Computed values

[r2SCAN+rVV10] hydrogenated silicon-rich silicon nitride (SRN, a-SiN:H, H atomic fraction 13%) represented by Si52N56H16, reaction Si-H + NH3 → Si-NH2 + H2 of one molecule with one Si-H bond, r(Si–H) = 1.48 Å, one bond selected for low ETS, attacked Si CN = 1 (H) + 3 (N), leaving H CN = 1 (Si) (remark: the glass is a bond-switching model; other bonds change too; rough, as the saddle's unstable mode wasn't resolved; a higher saddle may lie on the way): zero-point correction to the transition-state energy (relative to the free gas and the empty glass) = 0.01 eV
[r2SCAN+rVV10] a-Si4O5N2, reaction Si-O + HBr → Si-Br + H-O of one molecule with one Si-O bond, single typical site: bond length 1.66 Å, Si under attack with 3 O and 1 N neighbors, departing O with 2 Si neighbors and a bond angle of 93° (remark: a learned potential made the glass; the attacked bond doesn't fully break): zero-point correction to the transition-state energy (relative to the free gas and the empty glass) = 0.02 eV, zero-point correction to the reaction energy (from the free gas and the empty glass) = 0.15 eV
[r2SCAN+rVV10] hydroxylated monoclinic HfO2(-111), with 2.3 terminal OH and 2.3 bridging OH per nm², reaction O-H* + NbF5 → O-NbF4* + HF (first ligand exchange), 1.31 nm² cell: zero-point correction to the transition-state energy (relative to the separated reactants) = -0.01 eV, zero-point correction to the reaction energy (from the separated reactants to the separated products) = -0.04 eV
[r2SCAN+rVV10] a-HfSiO4, reaction Si-O + H2S → Si-SH + H-O of one molecule with one Si-O bond, for a representative 1.66 Å bond between the Si under attack (bound to 4 O) and the leaving-group O (bound to 1 Si and 2 Hf, at 100° and 101° to the bond) (remark: a learned potential made the glass; leaves out any barrier to the bond's final parting; a higher saddle may lie on the way): zero-point correction to the transition-state energy (relative to the free gas and the empty glass) = 0.03 eV
[r2SCAN+rVV10] Si(111) with every top Si atom bearing a single F, etch step F2(g) → F (on a further Si) + F (on its neighbour Si and a further Si), with the surface's Si-Si parted (the first reaction of F2 near the Si-Si back bond of (*Si)3SiF), 1.15 nm² supercell (remark: a structure isn't fully relaxed): zero-point correction to the transition-state energy (relative to the separated reactants) = 0.00 eV, zero-point correction to the adsorption energy before reaction = 0.02 eV, zero-point correction to the reaction energy (from the separated reactants to the product) = 0.06 eV
[r2SCAN+rVV10] a-GeS2, reaction S-S + H2O → S-OH + H-S of one molecule with one S-S bond, one bond chosen as typical (2.06 Å), attacked S coordinated by 1 S and 1 Ge, leaving S by 1 S and 1 Ge, angle to the bond 102° (remark: a learned potential made the glass; the highest of 2 saddles): zero-point correction to the transition-state energy (relative to the free gas and the empty glass) = -0.02 eV
[r2SCAN+rVV10] amorphous SiOₓ with x = 1.5 (modelled as Si44O66), reaction Si-Si + HCl → Si-Cl + H-Si of one molecule with one Si-Si bond, at one 2.42 Å bond picked for a low product, with the attacked Si bonded to 2 O and 2 Si, and the leaving Si to 2 O and 2 Si at angles of 102°, 111° and 117° to the bond (remark: the glass is a bond-switching model; other bonds change too; the highest of 3 saddles): zero-point correction to the transition-state energy (relative to the free gas and the empty glass) = 0.05 eV